{"formula": "thermal atomic layer deposition of Mo on Mo(321) using Mo((CH3)3CN)2(N(CH3)2)2 followed by N2H4", "case": "doses: 10 Pa for 2 s then 100 Pa for 10 s, with 5 s purges", "xc": "a mean-field microkinetic model on rev-vdW-DF2 (worse than guessing on published processes)", "remark": "this model missed its lab check; every site acts as a step edge in the model; the model has no sink for the precursor's carbon, so any that stays limits growth; saturation is unsure, as dense layers rebuild the surface; no growth of Mo, with solid C favoured; that may be false, as this functional puts deposition too far uphill", "net per-cycle Mo growth at 100 °C [atoms/nm²]": 0.00, "net per-cycle Mo growth at 200 °C [atoms/nm²]": 0.00}
{"formula": "thermal ALD of MoSi2 on Si-terminated hexagonal MoSi2(10-11) from MoF6, then SiH4, then H2", "case": "doses: 10 Pa for 2 s then 100 Pa for 10 s then 100 Pa for 10 s, with 5 s purges", "xc": "a mean-field microkinetic model on RPBE//rev-vdW-DF2 (worse than guessing on published processes)", "remark": "this model missed its lab check; some by-products' volatility is assumed; saturation is unsure, as dense layers rebuild the surface; self-limited growth; the amount may depend on the film's assumed reach", "net per-cycle Mo growth at 400 °C [atoms/nm²]": 3.4, "net per-cycle Si growth at 400 °C [atoms/nm²]": 6.8}